CdAlAsSe (R3m) by HSE06 => calculated band gap 2.02 eV
HfIr2 (Cmmm, no. 65) by PBEsol => bulk modulus 269 GPa
B20 RuSi by DD-r2SCANH with spin-orbit coupling => excess of the least direct gap over the band gap by DD-r2SCANH 0.10 eV
Ba2O(SeO4) (P2_1/c, no. 14) by r2SCAN+rVV10 => shear modulus 23 GPa, Young's modulus 60 GPa
Cu2BeSiTe4 (I-42m) by r2SCAN+rVV10 => shear modulus 32 GPa, Young's modulus 81 GPa
Zr2NbC2 (C2/m) by r2SCAN => volume 14.8 Å³ per atom
Gd4SiI5 (C2/m) by r2SCAN => density 6.14 g/cm³, energy above competing phases 0 meV/atom, cohesive energy 4.07 eV/atom, states at Fermi level 0.29 per eV per atom
Ruddlesden-Popper Ba2ZrO4 (I4/mmm, no. 139) by DD-RSH-CAM with spin-orbit coupling => calculated excess of the least direct gap over the band gap by DD-RSH-CAM 0.20 eV
Cd2SnSiAs4 (I-4), Co on Si's site by the study of a defect (r2SCAN+rVV10, along one configuration coordinate) => width of the defect's emission band at half its height, at 300 K 0.15 eV
BaDyCuTe3 (Cmcm, no. 63), (130) surface by r2SCAN (remark: 4f levels left out) => ionization potential 4.22 eV
HfTi2C3 (Immm, no. 71), B_{i} by r2SCAN => binding energy of one added B atom -1.65 eV, volume that one added B atom takes up 6.3 Å³, change of the cell's net moment with one B atom added 0.00 μB
HfNbB2 (Amm2), (015) surface by LDA => surface energy 3.24 J/m²
ThNi3Si2 (Imma, no. 74) by r2SCAN => volume 14.5 Å³ per atom
D022 NbAl3 (I4/mmm, no. 139) by r2SCAN => energy of formation -0.48 eV per atom
Zr4NbTe4 (I4/m, no. 87) by r2SCAN+rVV10 => energy of formation -0.94 eV per atom
Nb4AlC3 MAX phase, treated as non-magnetic by r2SCAN => density 6.95 g/cm³, cohesive energy 7.17 eV/atom, states at Fermi level 0.28 per eV per atom [observed: Nb4AlC3 (413 MAX phase, P63/mmc): density = 7 g/cm³]